DFT results

[DFT (r2SCAN)] Pt3In2Sn intermetallic (Cmcm, #63): number of electrons in occupied 5d states per Pt atom = 9.0, band center ε_5d − EF of occupied Pt states = -3.44 eV, number of electrons in occupied 5s states per In atom = 1.2, band center ε_5s − EF of occupied In states = -5.69 eV, number of electrons in occupied 5p states per In atom = 1.9, band center ε_5p − EF of occupied In states = -3.72 eV
[r²SCAN+rVV10] C12H13NO5 (P21, #4): number of electrons in occupied 2p states per N atom = 3.6, normalized first moment of the occupied N 2p projected density of states about the VBM = -3.99 eV
[DFT (r2SCAN)] CsCl-type MgPd (Pm-3m): number of electrons in occupied 4d states per Pd atom = 9.7, band center ε_4d − EF of occupied Pd states = -3.26 eV
[r²SCAN+U] Mn2NbO3(PO4) (Cm): number of electrons in occupied 3d states per Mn atom = 5.1, normalized first moment of the occupied Mn 3d projected density of states about the VBM = -2.34 eV, number of electrons in occupied 4d states per Nb atom = 2.6, normalized first moment of the occupied Nb 4d projected density of states about the VBM = -4.82 eV, number of electrons in occupied 3p states per P atom = 1.0, normalized first moment of the occupied P 3p projected density of states about the VBM = -6.52 eV
[DFT (r2SCAN)] Ca3Pd9B2Bi (P-3m1): number of electrons in occupied 6p states per Bi atom = 3.9, band center ε_6p − EF of occupied Bi states = -2.99 eV
[DFT (r2SCAN)] Co4Sb3As (Pmm2): number of electrons in occupied 4s states per As atom = 1.7, band center ε_4s − EF of occupied As states = -11.58 eV, number of electrons in occupied 4p states per As atom = 3.6, band center ε_4p − EF of occupied As states = -4.04 eV
[DFT (r2SCAN)] La2Au3Ga2 intermetallic (Cmcm, #63): number of electrons in occupied 4s states per Ga atom = 1.2, band center ε_4s − EF of occupied Ga states = -6.46 eV, number of electrons in occupied 4p states per Ga atom = 2.2, band center ε_4p − EF of occupied Ga states = -3.06 eV
[DFT (r2SCAN)] TiMnPt2Ga2 intermetallic (P-3m1, #164): number of electrons in occupied 3d states per Ti atom = 2.9, band center ε_3d − EF of occupied Ti states = -2.01 eV, number of electrons in occupied 3d states per Mn atom = 5.5, band center ε_3d − EF of occupied Mn states = -3.07 eV, number of electrons in occupied 5d states per Pt atom = 9.0, band center ε_5d − EF of occupied Pt states = -4.01 eV
[DFT (r2SCAN)] ordered Cs0.5Rb1.5OsO4 (P-3m1, #164): number of electrons in occupied 2p states per O atom = 4.9, normalized first moment of the occupied O 2p projected density of states about the VBM = -4.55 eV
[DFT (r2SCAN)] BaCaPd2As2 (P-3m1): number of electrons in occupied 5p states per Ba atom = 6.0, band center ε_5p − EF of occupied Ba states = -13.22 eV, number of electrons in occupied 4d states per Pd atom = 9.4, band center ε_4d − EF of occupied Pd states = -2.80 eV, number of electrons in occupied 4s states per As atom = 1.7, band center ε_4s − EF of occupied As states = -10.67 eV
[DFT (r2SCAN)] La8AuAl2 intermetallic (C2/m, #12): number of electrons in occupied 5d states per La atom = 2.3, band center ε_5d − EF of occupied La states = -1.27 eV, number of electrons in occupied 4f states per La atom = 0.1, band center ε_4f − EF of occupied La states = -0.90 eV, number of electrons in occupied 5d states per Au atom = 9.5, band center ε_5d − EF of occupied Au states = -5.15 eV
[DFT (r2SCAN)] Pd2PtIn intermetallic (Pmmn, #59): number of electrons in occupied 4d states per Pd atom = 9.3, band center ε_4d − EF of occupied Pd states = -2.70 eV, number of electrons in occupied 5d states per Pt atom = 9.1, band center ε_5d − EF of occupied Pt states = -2.70 eV, number of electrons in occupied 5s states per In atom = 1.1, band center ε_5s − EF of occupied In states = -6.40 eV
[DFT (r2SCAN)] CaLa3Rh intermetallic (Pm-3m, #221): number of electrons in occupied 5d states per La atom = 2.2, band center ε_5d − EF of occupied La states = -1.51 eV, number of electrons in occupied 4f states per La atom = 0.1, band center ε_4f − EF of occupied La states = -1.91 eV, number of electrons in occupied 4d states per Rh atom = 8.3, band center ε_4d − EF of occupied Rh states = -3.28 eV
[DFT (r2SCAN)] Y2Pd3AuSn4 intermetallic (P-4m2, #115): number of electrons in occupied 5s states per Sn atom = 1.4, band center ε_5s − EF of occupied Sn states = -7.99 eV, number of electrons in occupied 5p states per Sn atom = 2.9, band center ε_5p − EF of occupied Sn states = -3.28 eV
[DFT (r2SCAN)] Li4Y3AsS8 (R-3m): number of electrons in occupied 4d states per Y atom = 1.8, number of electrons in occupied 4s states per As atom = 2.0, normalized first moment of the occupied As 4s projected density of states about the VBM = -9.53 eV, number of electrons in occupied 4p states per As atom = 2.4, number of electrons in occupied 3p states per S atom = 4.9, normalized first moment of the occupied S 3p projected density of states about the VBM = -2.01 eV
[r²SCAN+rVV10] C13H14CdCl2N2 (P2/c): number of electrons in occupied 2p states per N atom = 4.0, normalized first moment of the occupied N 2p projected density of states about the VBM = -6.28 eV, number of electrons in occupied 1s states per H atom = 0.6, normalized first moment of the occupied H 1s projected density of states about the VBM = -6.32 eV, number of electrons in occupied 4d states per Cd atom = 10, normalized first moment of the occupied Cd 4d projected density of states about the VBM = -7.62 eV
[r²SCAN+rVV10] Na4SrGe2Se6 (C2): number of electrons in occupied 4s states per Ge atom = 1.3, normalized first moment of the occupied Ge 4s projected density of states about the VBM = -8.78 eV, number of electrons in occupied 4p states per Ge atom = 2.4, number of electrons in occupied 4p states per Se atom = 4.9, normalized first moment of the occupied Se 4p projected density of states about the VBM = -1.42 eV
[DFT (r2SCAN)] Y3Fe2 intermetallic (P4/mbm, #127): number of electrons in occupied 4d states per Y atom = 2.1, band center ε_4d − EF of occupied Y states = -1.50 eV, number of electrons in occupied 3d states per Fe atom = 6.7, band center ε_3d − EF of occupied Fe states = -2.48 eV
[r²SCAN+U] Rb2Pu(BO3)2 (R-3m, #166): number of electrons in occupied 2p states per B atom = 1.0, normalized first moment of the occupied B 2p projected density of states about the VBM = -4.75 eV, number of electrons in occupied 2p states per O atom = 4.9, normalized first moment of the occupied O 2p projected density of states about the VBM = -3.14 eV
[DFT (r2SCAN)] strontium platinum gallium germanide Sr2Pt3Ga4Ge (P-4m2, #115): number of electrons in occupied 4s states per Ge atom = 1.4, band center ε_4s − EF of occupied Ge states = -8.37 eV, number of electrons in occupied 4p states per Ge atom = 2.9, band center ε_4p − EF of occupied Ge states = -3.59 eV
[DFT (r2SCAN)] FeZn2Al intermetallic (I4/mmm, #139): number of electrons in occupied 3d states per Fe atom = 7.0, band center ε_3d − EF of occupied Fe states = -2.24 eV, number of electrons in occupied 3d states per Zn atom = 9.9, band center ε_3d − EF of occupied Zn states = -7.75 eV, number of electrons in occupied 3p states per Al atom = 3.0, band center ε_3p − EF of occupied Al states = -4.26 eV
[DFT (r2SCAN)] BaGaSi (P-6m2): number of electrons in occupied 3p states per Si atom = 3.3, band center ε_3p − EF of occupied Si states = -2.87 eV
[DFT (r2SCAN)] Ti4Fe8GeSi3 (R-3m): number of electrons in occupied 4p states per Ge atom = 3.2, normalized first moment of the occupied Ge 4p projected density of states about the VBM = -4.55 eV, number of electrons in occupied 3p states per Si atom = 3.1, normalized first moment of the occupied Si 3p projected density of states about the VBM = -4.46 eV
[DFT (r2SCAN)] Ta2NbMo8 intermetallic (C2/m, #12): number of electrons in occupied 5d states per Ta atom = 3.9, band center ε_5d − EF of occupied Ta states = -2.36 eV, number of electrons in occupied 4d states per Nb atom = 4.2, band center ε_4d − EF of occupied Nb states = -2.43 eV, number of electrons in occupied 4d states per Mo atom = 5.2, band center ε_4d − EF of occupied Mo states = -2.56 eV
[DFT (r2SCAN)] Pd5CuSb (P4/mmm): number of electrons in occupied 4d states per Pd atom = 9.4, band center ε_4d − EF of occupied Pd states = -2.64 eV, number of electrons in occupied 3d states per Cu atom = 9.8, band center ε_3d − EF of occupied Cu states = -1.94 eV, number of electrons in occupied 5s states per Sb atom = 1.5, band center ε_5s − EF of occupied Sb states = -10.19 eV
[r²SCAN+U] sodium yttrium plutonium chloride NaYPuCl6 (P-31c, #163): number of electrons in occupied 4d states per Y atom = 1.3, normalized first moment of the occupied Y 4d projected density of states about the VBM = -6.26 eV, number of electrons in occupied 6d states per Pu atom = 0.8, normalized first moment of the occupied Pu 6d projected density of states about the VBM = -6.13 eV, number of electrons in occupied 5f states per Pu atom = 6.0, normalized first moment of the occupied Pu 5f projected density of states about the VBM = -0.37 eV
[DFT (r2SCAN)] Y3Ga2Sn3 (Cmcm): number of electrons in occupied 5s states per Sn atom = 1.3, band center ε_5s − EF of occupied Sn states = -7.66 eV, number of electrons in occupied 5p states per Sn atom = 2.7, band center ε_5p − EF of occupied Sn states = -2.98 eV
[DFT (r2SCAN)] Pd4In3Ga4 intermetallic (Immm, #71): number of electrons in occupied 4d states per Pd atom = 9.3, band center ε_4d − EF of occupied Pd states = -3.64 eV, number of electrons in occupied 5s states per In atom = 1.1, band center ε_5s − EF of occupied In states = -5.86 eV, number of electrons in occupied 5p states per In atom = 1.9, band center ε_5p − EF of occupied In states = -3.97 eV
[r²SCAN+U] BaAcMnO4 (I4mm): number of electrons in occupied 5f states per Ac atom = 0.4, band center ε_5f − EF of occupied Ac states = -3.45 eV, number of electrons in occupied 2p states per O atom = 5.0, band center ε_2p − EF of occupied O states = -3.38 eV
[DFT (r2SCAN)] SmCuCd (P-62m): number of electrons in occupied 5d states per Sm atom = 2.5, band center ε_5d − EF of occupied Sm states = -1.86 eV, number of electrons in occupied 3d states per Cu atom = 9.7, band center ε_3d − EF of occupied Cu states = -3.14 eV, number of electrons in occupied 4d states per Cd atom = 9.9, band center ε_4d − EF of occupied Cd states = -8.96 eV
[DFT (r2SCAN)] potassium thorium molybdenum oxide K8ThMo6O24 (P-1, #2): number of electrons in occupied 3p states per K atom = 6.0, normalized first moment of the occupied K 3p projected density of states about the VBM = -10.72 eV, number of electrons in occupied 6d states per Th atom = 1.3, normalized first moment of the occupied Th 6d projected density of states about the VBM = -2.83 eV, number of electrons in occupied 5f states per Th atom = 0.6, normalized first moment of the occupied Th 5f projected density of states about the VBM = -1.65 eV
[r²SCAN+rVV10] KSbPo2 (C2/c, #15): number of electrons in occupied 3p states per K atom = 6.0, normalized first moment of the occupied K 3p projected density of states about the VBM = -13.85 eV, number of electrons in occupied 5s states per Sb atom = 1.9, normalized first moment of the occupied Sb 5s projected density of states about the VBM = -8.57 eV, number of electrons in occupied 5p states per Sb atom = 2.9, normalized first moment of the occupied Sb 5p projected density of states about the VBM = -2.74 eV